Computed values

formula; symmetry; system; functional; remark; isotropic ²⁷Al hyperfine coupling a [MHz]; axial ²⁷Al hyperfine coupling b (A∥ = a + 2b) [MHz]
wurtzite AlN; P63mc; Mg on Al's site next to Zr on Al's site, charge -1, spin 1/2, about Cs symmetry, nucleus: Al with 4 N at 1.87 to 1.88 Å, 2.96 Å from the atom with the most spin, mean of 2 alike; r2SCAN on HSE06 geometries; the isotropic part lacks core polarization; 16.4; 0.55
sapphire (Al2O3); -; Y-N pair (Y_Al–N_O), charge 0, spin 1/2, about C1 symmetry, nucleus: Al with 5 O at 1.83 to 1.99 Å and 1 N at 1.92 Å, 1.92 Å from the atom with the most spin; r2SCAN on HSE06 geometries; the isotropic part lacks core polarization; -27.9; 1.14